Simulation summary

At the r2SCAN+U shifted to the HSE06 gap level, SrCaMnTiO6 (P21) shows an onset of direct absorption at 1 per μm of 3.19 eV, a theoretical onset above band gap of 0.28 eV, an onset of direct absorption at 10 per μm of 3.46 eV, a direct absorption at 589 nm of 0.00 per μm and an efficiency of an ideal solar cell 0.5 μm thick by direct absorption of 2.9 %.
At the r2SCAN meta-GGA level, Na6CoS4 (P63mc) shows a net magnetic moment of 0.00 μB/atom.
According to r2SCAN meta-GGA, TlGd(SeO4)2 (P-3m1) has a formation energy of -1.45 eV/atom.
According to r2SCAN+rVV10, C8H13F2N3O3S (P21) has a mean electron effective mass of 6.20 m_e.
At the r2SCAN meta-GGA level, MgNiAl3 (P21/m) shows a field gradient Vzz (Mg) of 1.64 ×10²¹ V/m², a field gradient's asymmetry (Mg) of 0.48, a quadrupole coupling size (Mg) of 7.87 MHz, a highest NQR line (Mg) of 2.27 MHz, a field gradient Vzz (Ni) of 1.31 ×10²¹ V/m² and a field gradient's asymmetry (Ni) of 0.64.
According to r2SCAN meta-GGA, MgRh2Ga5 (Immm) (remark: metallic, and in good metals electrons carry most of the heat) has a bulk over shear modulus of 2.67, a longitudinal sound speed of 4.30 km/s, a transverse sound speed of 2.15 km/s, a mean sound speed of 2.41 km/s, a Debye temperature of 285 K and a minimum lattice thermal conductivity of 0.76 W/(m K).
At the r2SCAN meta-GGA level, ScTiP2 (R-3m) shows a volume of 17.0 Å³/atom.
According to r2SCAN meta-GGA, Y4Ag3Au2 (P-3m1) has a mean Bader basin volume (Y) of 16.6 Å³, a mean Bader basin volume (Ag) of 25.5 Å³ and a mean Bader basin volume (Au) of 31.2 Å³.
According to r2SCAN shifted to the HSE06 gap, Na3AlAs2 (Ibam) has a refractive index at 589 nm (along a) of 3.11, a refractive index at 589 nm (along b) of 3.16 and a refractive index at 589 nm (along c) of 3.17.
According to r2SCAN+rVV10, C4H2KN3O (P21/c) has an elastic constant (C44) of 13.0 GPa, an elastic constant (C55) of 8.9 GPa, an elastic constant (C66) of 1.5 GPa, an elastic constant (C15) of -3.2 GPa, an elastic constant (C25) of -3.0 GPa and an elastic constant (C35) of -2.6 GPa.
According to r2SCAN meta-GGA, Sr4Pd4O11 (Pm) has a mean Bader basin volume (Sr) of 15.7 Å³, a mean Bader basin volume (Pd) of 12.8 Å³ and a mean Bader basin volume (O) of 12.1 Å³.
According to HSE06 hybrid DFT, CsMnInCl6 (P312) has a sizes of the largest moments within atomic spheres (Mn) of 4.50 μB.
According to r2SCAN+rVV10, K3Y3TeS8 (R-3m) has a mean electron effective mass of 0.51 m_e.
According to r2SCAN+rVV10, Cr2SeSBr2 (Pmm2) has a theoretical band gap of 0.74 eV.
At the r2SCAN meta-GGA level, Li8NpS6 (R-3) shows a volume of 17.3 Å³/atom.
At the r2SCAN meta-GGA level, Mg5CuIn4 (P4/mmm) shows a reflectance (450 nm) of 79 %, a reflectance (550 nm) of 84 %, a reflectance (633 nm) of 85 % and a reflectance (650 nm) of 85 %.
According to HSE06 hybrid DFT, Ni5InP (P4/mmm) has a theoretical band gap of 0.00 eV.
According to r2SCAN+U, Co3B7O13I (R3c) has a formation energy of -2.28 eV/atom.
According to r2SCAN meta-GGA, TiPtCuGa (F-43m) has an absorption of a small sphere in water (400 to 700 nm) of 11 μm²/μm³ and an absorption of a small sphere in water (700 to 1350 nm) of 2.8 μm²/μm³.
At the HSE06 hybrid DFT level, Li4ReO5 (P-1) shows a theoretical band gap of 1.68 eV.
According to r2SCAN shifted to the HSE06 gap, Rb2SnO3 (Cmcm) has a refractive index at long wavelengths of 1.74, an electronic permittivity of 3.01, a refractive index at 589 nm of 1.77, a birefringence at long wavelengths of 0.016, a birefringence at 589 nm of 0.020 and a Abbe number of 32.
According to r2SCAN meta-GGA, Ba3Pd2Ag (R-3c) (remark: metallic, and in good metals electrons carry most of the heat) has a bulk over shear modulus of 2.97, a longitudinal sound speed of 2.86 km/s, a transverse sound speed of 1.38 km/s, a mean sound speed of 1.55 km/s, a Debye temperature of 144 K and a minimum lattice thermal conductivity of 0.30 W/(m K).
At the r2SCAN + spin-orbit coupling level, K4InCl5 (C2/m) shows a valence spin splitting of 0.00 meV, a valence spin splitting coefficient α of 0.00 eV Å, a conduction spin splitting of 0.00 meV and a conduction spin splitting coefficient α of 0.00 eV Å.
According to r2SCAN+rVV10, Sr4As (Pm-3m) has a states at the Fermi level per eV per atom of its element (Sr 4d) of 0.50, a states at the Fermi level per eV per atom of its element (As 4s) of 0.004 and a states at the Fermi level per eV per atom of its element (As 4p) of 0.15.